Computed values

Ba3PbTi2O9 in P4mm, at 15 GPa by DFT (PBEsol) → m$_{e}$* 0.33 m_0
monoclinic Hf$_{3}$Zr$_{3}$N$_{4}$O$_{6}$ in Cm by DFT (PBE) → m$_{e}$* 1.05 m_0
tridymite-type aluminum orthophosphate in P6$_{3}$mc, biaxially strained by -1.2% in the (0001) plane by DFT (PBE) → m$_{e}$* 0.61 m_0
Zr2S3Se in P3m1, on the lattice of Sn2S3Se by optB88-vdW → m$_{e}$* 0.74 m_0
rhombohedral GeSi$_{4}$C$_{5}$ in R3m by GFN1-xTB (tight binding) → m$_{e}$* 0.57 m_0
tetragonal ZrSi$_{4}$GeN$_{8}$ in I$\bar{4}$, biaxially strained by -1.6% in the (001) plane by DFT (PBE) → m$_{e}$* 0.47 m_0
ScGa2AlO6 in R3 by DFT-LDA → m$_{e}$* 0.40 m_0
cubic Na$_{2}$Cd$_{3}$Te$_{4}$ in P$\bar{4}$3m by PBE+D3(BJ) → m$_{e}$* 0.11 m_0
orthorhombic SnGeSeTe in Pmc2$_{1}$, biaxially strained by -2% in the (100) plane by rev-vdW-DF2 (remark: doubtful: the gap is so narrow that the bands may be inverted) → m$_{e}$* 0.16 m_0
alpha-aluminium arsenate, biaxially strained by +4.5% in the (0001) plane by DFT (PBEsol) → m$_{e}$* 0.52 m_0
orthorhombic BaPbHf$_{2}$O$_{6}$ in Amm2 by DFT (PBE) → m$_{e}$* 0.97 m_0
cubic CsKTeCl$_{6}$ in F$\bar{4}$3m, +4.5% biaxial strain parallel to (111), zero out-of-plane strain by r2SCAN+D3(BJ) (remark: doubtful) → m$_{e}$* 0.78 m_0